{"formula": "Sr3Rh2Pd2As4", "sg": "P-3m1", "xc": "r2SCAN", "states at the Fermi level [per eV per atom]": 0.44}
{"formula": "InCo8Sc3", "sg": "P3m1", "xc": "r2SCAN", "states at the Fermi level [per eV per atom]": 0.91}
{"formula": "PdNi3N", "sg": "Cmmm", "xc": "r2SCAN", "states at the Fermi level [per eV per atom]": 0.95}
{"formula": "NpMnTlS4", "sg": "P2_1/m", "xc": "r2SCAN", "states at the Fermi level [per eV per atom]": 0.16}
{"formula": "TaMn4Al", "sg": "F-43m", "xc": "r2SCAN", "states at the Fermi level [per eV per atom]": 0.75}
{"formula": "CoNiAsO6", "sg": "P-31c", "xc": "r2SCAN+U", "states at the Fermi level [per eV per atom]": 0.38}
{"formula": "Sb3O7", "sg": "Imma", "xc": "r2SCAN", "states at the Fermi level [per eV per atom]": 0.055}
{"formula": "Hf2P", "sg": "Pnnm", "xc": "r2SCAN", "states at the Fermi level [per eV per atom]": 0.51}
{"formula": "CuFeTi4", "sg": "P4/mmm", "xc": "r2SCAN", "states at the Fermi level [per eV per atom]": 0.57}
{"formula": "Zn5Au8Mn", "sg": "I-4", "xc": "r2SCAN", "states at the Fermi level [per eV per atom]": 0.28}
{"formula": "Ir8Pd", "sg": "I4/mmm", "xc": "r2SCAN", "states at the Fermi level [per eV per atom]": 1.03}
{"formula": "RuPt4", "sg": "R-3m", "xc": "r2SCAN", "states at the Fermi level [per eV per atom]": 1.38}